First-principles data

alpha-quartz SiO2 in P3221, F on O's site next to P on Si's site, charge -1, spin 1/2, about C1 symmetry, nucleus: P with 3 O at 1.62 to 1.74 Å and 1 Si at 2.47 Å, part of the defect and with the most spin; PBEsol on HSE06 geometries (remark: this charge is never the stable one); ∫(ρ↑ − ρ↓) dV over the atom's Voronoi cell: 0.387 electrons
A-La2O3, vacancy on the La sublattice, charge -2, spin 1/2, about Cs symmetry, nucleus: La with 7 O at 2.31 to 2.79 Å, 2.73 Å from the atom with the most spin, mean of 2 alike; DD-PBE0 on HSE06 geometries (remark: this charge is never the stable one; the state is in doubt); ∫(ρ↑ − ρ↓) dV over the atom's Voronoi cell: 0.000 electrons